DFT results

crystal; system; theory; remark; result
amorphous In-Zn oxide (In:Zn = 2:1); O atom (bonded to 3 In and 1 Zn at 1.97 to 2.33 Å), defect-free, quenched sample 7; HSE06 on r²SCAN geometries; "such values missed their lab check; a learned potential made the glass"; nuclear quadrupole coupling constant C_Q of ¹⁷O 1.11 MHz
amorphous In-Zn oxide (In:Zn = 1:1); "O atom (bonded to 3 In and 1 Zn; 2.55 Å from the defect) at an O vacancy (charge 0; the missing O was bonded to 1 In and 2 Zn; nearest metals Zn at 1.7 Å, In at 1.8 Å, Zn at 2.3 Å, Zn at 3.4 Å and Zn at 3.5 Å)"; LAK on r²SCAN geometries; "such values missed their lab check; a learned potential made the glass; the structure isn't a minimum in HSE06"; nuclear quadrupole coupling constant C_Q of ¹⁷O -3.48 MHz
amorphous In-Ga-O with In:Ga = 1:2; "O atom (bonded to 1 In and 2 Ga; 3.51 Å from the defect) at interstitial H (charge -1; as a hydroxyl; nearest metals Ga at 2.4 Å, Ga at 2.5 Å, Ga at 2.7 Å, Ga at 2.8 Å and In at 3.2 Å)"; r²SCAN; "such values missed their lab check; a learned potential made the glass; it may ionize in a larger cell; metals trap two of the electrons, and in HSE06 such forms are almost never as stable as charge +1"; "nuclear quadrupole coupling constant C_Q of ¹⁷O 5.75 MHz; electric field gradient asymmetry parameter 0.23"
amorphous oxide with a metal composition of In:Ga:Zn = 2:3:1; O atom (bonded to 1 In, 1 Ga and 1 Zn at 1.85 to 2.09 Å), pristine, quenched model 3; HSE06 on r²SCAN geometries; "such values missed their lab check; a learned potential made the glass"; nuclear quadrupole coupling constant C_Q of ¹⁷O 4.83 MHz
amorphous Ga-Zn-O with Ga:Zn = 1:2; "O atom (bonded to 1 Ga and 3 Zn; 3.72 Å from the defect) at an O vacancy holding one H (charge -1; as H on metal; the missing O was bonded to 1 Ga and 3 Zn; nearest metals Zn at 1.7 Å, Ga at 1.9 Å, Zn at 1.9 Å, Zn at 2.0 Å and Zn at 3.5 Å)"; r²SCAN; "such values missed their lab check; a learned potential made the glass; it may ionize in a larger cell; metals trap two of the electrons, and in HSE06 such forms are almost never as stable as charge +1"; "nuclear quadrupole coupling constant C_Q of ¹⁷O -2.86 MHz; electric field gradient asymmetry parameter 0.76"
amorphous In-Ga-Zn oxide (In:Ga:Zn = 2:1:2); "O atom (bonded to 1 In, 1 Ga and 1 Zn; 3.23 Å from the defect) at an O vacancy (charge +2; the missing O was bonded to 2 In and 1 Ga; nearest metals Ga at 2.0 Å, In at 2.2 Å, In at 2.5 Å, Ga at 3.3 Å and Zn at 3.6 Å)"; LAK on r²SCAN geometries; "such values missed their lab check; a learned potential made the glass; includes a lasting rearrangement of the glass"; nuclear quadrupole coupling constant C_Q of ¹⁷O 4.26 MHz
amorphous oxide with a metal composition of In:Ga:Zn = 1:4:1; "O atom (bonded to 2 In and 1 Ga; 2.53 Å from the defect) at interstitial H (charge -1; as H on metal; nearest metals Ga at 1.7 Å, Ga at 1.8 Å, Ga at 2.6 Å, Zn at 2.7 Å and In at 3.1 Å)"; HSE06 on r²SCAN geometries; "such values missed their lab check; a learned potential made the glass; usually not the lowest form at this charge"; nuclear quadrupole coupling constant C_Q of ¹⁷O 4.89 MHz
amorphous In-Ga-O with In:Ga = 1:5; "O atom (bonded to 1 In and 2 Ga; 2.93 Å from the defect) at interstitial H (charge -1; as H on metal; nearest metals In at 1.7 Å, Ga at 2.3 Å, Ga at 2.7 Å, Ga at 2.9 Å and Ga at 3.0 Å)"; HSE06 on r²SCAN geometries; "such values missed their lab check; a learned potential made the glass; usually not the lowest form at this charge; includes a lasting rearrangement of the glass"; nuclear quadrupole coupling constant C_Q of ¹⁷O 3.99 MHz
amorphous In-Zn oxide (In:Zn = 1:2); "O atom (bonded to 4 In; 3.76 Å from the defect) at an O vacancy holding two H (charge +2; as one H on metal and a hydroxyl; the missing O was bonded to 1 In and 3 Zn; nearest metals Zn at 1.7 Å, In at 1.9 Å, Zn at 2.2 Å, Zn at 2.7 Å and In at 3.3 Å)"; HSE06 on r²SCAN geometries; "such values missed their lab check; a learned potential made the glass"; nuclear quadrupole coupling constant C_Q of ¹⁷O 1.96 MHz
amorphous oxide with a metal composition of In:Ga:Zn = 1:1:2; "O atom (bonded to 2 In, 1 Ga and 1 Zn; 3.30 Å from the defect) at an O vacancy holding one H (charge +1; as H on metal; the missing O was bonded to 1 In and 2 Zn; nearest metals Zn at 1.9 Å, Zn at 1.9 Å, In at 2.8 Å, Ga at 3.2 Å and Ga at 3.4 Å)"; HSE06 on r²SCAN geometries; "such values missed their lab check; a learned potential made the glass"; nuclear quadrupole coupling constant C_Q of ¹⁷O -2.44 MHz
amorphous In-Ga oxide (In:Ga = 1:1); "O atom (bonded to 2 In and 2 Ga; to 2 In and 1 Ga without the defect; 3.30 Å from the defect) at an O vacancy (charge 0; the missing O was bonded to 1 In and 2 Ga; nearest metals Ga at 1.4 Å, In at 1.9 Å, Ga at 2.2 Å, In at 3.6 Å and Ga at 3.7 Å)"; HSE06 on r²SCAN geometries; "such values missed their lab check; a learned potential made the glass"; nuclear quadrupole coupling constant C_Q of ¹⁷O 4.78 MHz
amorphous In-Ga oxide (In:Ga = 2:1); O atom (bonded to 2 In and 1 Ga at 1.81 to 2.12 Å), defect-free, quenched sample 3; HSE06 on r²SCAN geometries; "such values missed their lab check; a learned potential made the glass"; nuclear quadrupole coupling constant C_Q of ¹⁷O 5.63 MHz